formula, symmetry, functional, ⟨ω_p⟩ [eV]
IrZnGa, Fdd2, "r2SCAN, from the Fermi surface", 1.74